Calculations on a 2D slab of NbWTe2S2 with DFT (PBEsol) yield a mixing enthalpy ΔH_mix with respect to NbWS4 and NbWTe4 in the same 2D structure of -13.22 meV atom⁻¹.